Within HSE06 hybrid DFT, HfZrO4 (#14) is found to have a theoretical band gap Eg of 5.4 eV.